Calculated properties

Calculations on one triplet O2 molecule in glassy HfO$_{2}$ (at one cell's bottleneck, in a ring of 4 Hf and 4 O atoms, centred 1.77 Å from the nearest atom of the undisturbed glass, closest contact O to O 2.09 Å) with r2SCAN+rVV10 (remark: not checked against measurements; a learned potential made the glass; the search can miss sites where the gas takes an electron or reacts; for the intact gas, which may also react with the glass; the gas is partly an ion, which semilocal DFT favours; some of the gas's spin passes to the glass; a lower path may be missing) yield an energy barrier for permeation from the gas phase to the highest saddle point on the most favourable path through the glass of 4.09 eV, a diffusion barrier (highest point on the lowest-barrier path through the glass, relative to the lowest-energy site) of 3.05 eV and a zero-point energy correction to the permeation barrier of 0.05 eV.

Calculations on a surface O atom (bonded to 2 Al, and to Zr of the adsorbate; accepting an H bond from O; level with the adsorbate-free surface's top heavy atom) beside the adsorbed product of the step O-H* + Zr(NEtMe)4 → O-Zr(NEtMe)3* + HNEtMe on hydroxylated α-Al$_{2}$O$_{3}$(0001) (15.3 bridging OH/nm²) (coverage 0.73 per nm²) with r2SCAN ΔSCF on r2SCAN+rVV10 geometries (remark: its lab check passed, but had no case like this; the product may have lower forms) yield a binding energy E$_{b}$ of the oxygen 1s level with respect to the vacuum level of the surface without adsorbates (calibrated to one measured line) of 533.33 eV, an E$_{B}$(O 1s) − E$_{B}$(substrate O 1s) of -0.91 eV, an initial-state component of the O 1s binding energy shift with respect to the substrate line of -0.68 eV and an O 1s XPS shift due to final-state effects, measured from the substrate's own peak of -0.23 eV.